Computed values

TiCl4 adsorbed on a full inhibitor layer of bis(dimethylamino)dimethylsilane (bound by SiMe2(NMe2)2 + H* → SiC4H12N* + C2H7N; 2.1 per nm²), less one molecule per cell, on amorphous SiO2 with 4.1 OH per nm² (1.45 nm² cell) was studied in rev-vdW-DF2//r2SCAN+rVV10 (remark: not checked against measurements; one patch of a glass that a learned potential made; the reference layer relaxed to a lower form; the slab has a lower form), where its energy of molecular adsorption, with negative values meaning bound equals -0.27 eV.